[r2SCAN] RuTi (space group Pm-3m, No. 221), vacancy-mediated Ga diffusion, on Ru's site, paired with a vacancy of Ru (remark: this method missed its lab check; an upper bound): activation energy of diffusion at a fixed vacancy concentration = 4.19 eV
[ωB97M-V//ωB97X-D3(BJ)] gas-phase reaction Ru(C2H5)Cp(CO)2 + Si(NH2)4 → Ru(C2H5)(NH2)(CO)2 + Si(NH2)3(cyclo[CHCHCHCHCH]), second reactant: a molecular model of an amino group; surface modeled: silicon nitride (remark: not checked against measurements; another of the model's groups binds in the highest saddle, which may lie too low): ΔH_TS (298 K, singlet, step 2 of 2, vs. separated reactants) = 146.5 kJ/mol